DFT results

We ran DFT-r2SCAN on an O atom (bonded to 2 Ga and 1 Zn at 1.84 to 2.10 Å) in Ga-Zn-O in the amorphous phase (Ga:Zn at. ratio 5:1) (defect-free quenched configuration #7) (remark: such values missed their lab check; a learned potential made the glass) and found that its electric quadrupole coupling constant C_Q of the O-17 nucleus is 4.95 MHz and its asymmetry parameter of the nuclear quadrupole interaction is 0.42.
We ran HSE06 on r²SCAN geometries on an O atom (bonded to 1 In and 2 Ga; 2.80 Å from the defect) at an O vacancy (charge +2; the missing O was bonded to 1 In and 2 Ga; nearest metals Ga at 1.8 Å, In at 2.1 Å, Ga at 2.6 Å, Ga at 3.2 Å and In at 3.3 Å) in In-Ga-O in the amorphous phase (In:Ga at. ratio 1:2) (remark: such values missed their lab check; a learned potential made the glass; includes a lasting rearrangement of the glass) and found that its electric quadrupole coupling constant C_Q of the O-17 nucleus is 5.63 MHz.
When an O atom (bonded to 3 Ga; 3.86 Å from the defect) at an O vacancy with two H 3.9 and 4.1 Å away (charge 0; as two H on metals; the missing O was bonded to 3 Ga; the metals nearest to the vacant site are Ga at 2.1 Å, Ga at 2.1 Å, Ga at 2.8 Å, Ga at 2.9 Å and Ga at 2.9 Å) in amorphous In-Ga oxide (In:Ga = 1:5) is calculated with HSE06 on r²SCAN geometries (remark: such values missed their lab check; a learned potential made the glass; includes a lasting rearrangement of the glass), the electric quadrupole coupling constant C_Q of the O-17 nucleus is 5.27 MHz.